Calculated properties

1. Sr2Pb2ErCu3O8 (P4/mmm): r2SCAN+U nearest neighbours (Cu–O) 1.86 Å, nearest neighbours (Pb–O) 2.15 Å, nearest neighbours (Er–O) 2.37 Å, nearest neighbours (Sr–O) 2.58 Å
2. K2Fe(SO4)F3 (Pbcn): r2SCAN+U nearest neighbours (S–O) 1.46 Å, nearest neighbours (Fe–F) 1.90 Å, nearest neighbours (K–O) 2.69 Å